First-principles data

Within RPBE, the (111) facet of YNi$_{4}$Zn (F$\bar{4}$3m, No. 216) is found to have an energy of hydrogen adsorption with the revised Perdew–Burke–Ernzerhof (RPBE) functional of -0.75 eV, an energy of nitrogen adsorption with the revised Perdew–Burke–Ernzerhof (RPBE) functional of -0.60 eV and a RPBE adsorption energy of H relative to that of N of -0.15 eV. Within r2SCAN+U, ordered Ba$_{0.5}$Sr$_{0.5}$Ni$_{2}$V$_{2}$O$_{8}$ (I$\bar{4}$c2, No. 120) is found to have a density ρ of 4.87 g/cm^3 and a formation energy with respect to competing phases of -1 meV atom⁻¹.